At the ωB97X-D3(BJ) level, gaseous HfF4(thf) (name: tetrafluoro(tetrahydrofuran)hafnium) shows a distance from the Hf centre to the nearest ligand F atom of 1.918 Å, a max. central atom-ligand distance d(Hf-F) of 1.929 Å, a Hf–O separation of 2.284 Å, a smallest F–Hf–F bond angle of 99 degrees, a maximum F-Hf-F angle of 121 degrees and a smallest fluorine–hafnium–oxygen angle of 80 degrees. According to ωB97X-D3(BJ), gaseous HfF4(AsH3)⁻ (doublet, anion of: (arsine)tetrafluorohafnium) has a distance from the Hf centre to the nearest ligand F atom of 1.961 Å, a max. central atom-ligand distance d(Hf-F) of 1.982 Å, a Hf–As separation of 2.789 Å, a smallest arsenic–hafnium–fluorine angle of 82 degrees, a largest angle subtended at Hf by As and F of 140 degrees and a smallest F–Hf–F bond angle of 94 degrees. According to ωB97X-D3(BJ), gaseous HfF4(NH3)⁻ (doublet, in loosely held pieces, anion of: amminetetrafluorohafnium) (remark: the ion is at best metastable) has a d_min(Hf–F) of 1.976 Å and a Hf–N separation of 4.108 Å. According to ωB97X-D3(BJ), gaseous HfF4(SMe2)⁺ (doublet, in loosely held pieces, cation of: (dimethyl sulfide)tetrafluorohafnium) has a d_min(Hf–F) of 1.890 Å and a Hf–S separation of 4.639 Å. At the PBE0-D3(BJ) level, gaseous HfF4(OH2) shows a shortest Hf-F bond in the coordination sphere of the central atom of 1.895 Å, a maximum Hf-F distance between the central atom and its ligands of 1.915 Å, a R(Hf-O), central atom-ligand of 2.363 Å, an IAO atomic charge at the Hf centre of 1.93 e and a Bader partial charge on the Hf centre of 2.83 e.